At the r2SCAN level, AuTm (Cmcm) shows a bulk modulus of 98 GPa. According to r²SCAN+rVV10, C4H13NO6P2Zn (P-1) has a quadrupole coupling size (Zn) of 10.5 MHz and a highest NQR line (Zn) of 2.88 MHz. At the r2SCAN level, Sc6PTe3Se2 (C2/m) shows a plasma frequency of 2.09 eV, a rms Fermi velocity of 2.63 ×10⁵ m/s, a resistivity times mean free path of 31.8 ×10⁻¹⁶ Ω m², a lowest plasma frequency of 1.34 eV, a highest plasma frequency of 2.42 eV and a resistivity times mean free path along best axis of 24.4 ×10⁻¹⁶ Ω m². According to r²SCAN+rVV10, C17H13F5N2O2 (P-1) has a computed band gap of 3.42 eV. According to r2SCAN, SnNi2LaN (Cmcm) has a states at Fermi level with spin-orbit coupling of 0.55 per eV per atom. At the r²SCAN+rVV10 shifted to the HSE06 gap level, PrAsTe (Pnma) shows a refractive index at 589 nm (along a) of 4.34, a refractive index at 589 nm (along b) of 4.62 and a refractive index at 589 nm (along c) of 3.69. According to r2SCAN, Pt4Sc3La2 (P21/c) has an electrons per atom (filled shells, Pt 5d) of 9.0 and a band centre from the Fermi level (filled shells, Pt 5d) of -3.68 eV. According to r²SCAN+rVV10, WVSb (I4/mmm) has a plasma frequency of 2.67 eV, a rms Fermi velocity of 3.63 ×10⁵ m/s, a resistivity times mean free path of 26.4 ×10⁻¹⁶ Ω m², a lowest plasma frequency of 0.60 eV, a highest plasma frequency of 3.24 eV and a resistivity times mean free path along best axis of 18.0 ×10⁻¹⁶ Ω m². According to r2SCAN, CaLa2Si6 (P6/mmm) has a density of 4.21 g/cm³. According to r²SCAN+U, PuRb2F5 (Pnma) has an electrons per atom (filled shells, Rb 4p) of 6.0, a band centre from the valence band top (filled shells, Rb 4p) of -10.76 eV, an electrons per atom (filled shells, Pu 6d) of 0.9, a band centre from the valence band top (filled shells, Pu 6d) of -5.71 eV, an electrons per atom (filled shells, Pu 5f) of 5.2 and a band centre from the valence band top (filled shells, Pu 5f) of -0.46 eV. At the r2SCAN level, Hf5K4O12 (P-3m1) shows a gap slope with pressure of -7.7 meV/GPa, a computed gap slope with log volume of 1.13 eV, a computed least direct gap slope with log volume of 1.13 eV and a hydrostatic bulk modulus of 147 GPa. At the r2SCAN level, La2Co4InGe3 (P-4m2) shows an energy of formation of -0.37 eV per atom.